Simulation summary

In3GaTe2SeS [Cm], +2.25% shear strain between [001] and [010] | rVV10 (remark: without LO-TO splitting) | maximum zone-center phonon frequency (no LO-TO splitting) 260 cm⁻¹
Fe2GaC [C2/m] | PET-OMat-S (machine-learned potential) (remark: not the ground state) | B0 156 GPa
LiIrS2 [P-3m1] | hybrid DFT (HSE06) | calculated smallest direct gap 2.376 eV
TaCo2Al [Fm-3m], -2.25% biaxial strain in the (001) plane | r2SCAN+rVV10 | volume per atom 13 A^3/atom
LaMgNi2Ga2 [P-3m1] | DFT-PBEsol | c33 137.8 GPa | c44 36.08 GPa | ν_VRH 0.310 | polycrystalline P-wave velocity 4.678 km/s | transverse wave speed cT in a polycrystalline solid 2.456 km/s | Debye temperature from elastic constants 314.6 K
Ni4GaAlSn2 [Pmmm] | BLYP | density of states within about 0.2 eV of the Fermi energy 0.294 states/eV per atom
ScTlGeCl6 [P312] | DFT (LDA) | direction-averaged hole mass mh (harmonic mean) 1.977 m0
Rb6Au2IBr3 [C2] | hybrid DFT (HSE06) | calculated smallest direct gap 3.903 eV
MgNbPt2 [P4/mmm] | optB88-vdW | volume per atom 16 A^3/atom
Pb5Se4Te [R3m] | DFT (r2SCAN) | average electron effective mass 0.39 m0
NaSrSCl [R3m] | hybrid DFT (HSE06) | calculated smallest direct gap 4.325 eV
BaPtBiO6 [P312], ε_[11-20] = -0.5%, uniaxial | DFT (r2SCAN) | density of states within about 0.2 eV of the Fermi energy 0.873 states/eV per atom | strain energy per atom 0.115 meV per atom | uniaxial stress (tension positive) -0.433 GPa